Computed values

At the hybrid DFT (HSE06) level, Mg₄O₅Ru (C2/m) shows a calculated least direct gap of 3.37 eV and a calculated band gap with spin-orbit coupling of 2.71 eV.